When La3MgC (No. 12) is calculated with r²SCAN, the average Bader charge of La is 0.93 e, the average Bader charge of Mg is -0.81 e and the average Bader charge of C is -1.98 e.
When La2C2O (C2/c) is calculated with r²SCAN, the average Bader charge of La is 1.80 e, the average Bader charge of C is -1.08 e and the average Bader charge of O is -1.44 e.
We ran r²SCAN on Pd3Ag2As2 (No. 12) and found that its average Bader charge of Pd is -0.12 e, its average Bader charge of Ag is 0.16 e and its average Bader charge of As is 0.02 e.
When PuTa4O11 (P6322) is calculated with r2SCAN+U, the average Bader charge of Pu is 2.11 e, the average Bader charge of Ta is 2.98 e and the average Bader charge of O is -1.28 e.